First-principles data

NaSbTeSe [P212121, #19], gap: HSE06, wavelength: 589, thickness: 500 by r2SCAN with spin-orbit coupling, by independent particles and with the shift to HSE06's gap, where absorption reaches 1 per μm => photon energy at which absorption reaches 1 per μm with spin-orbit coupling 0.79 eV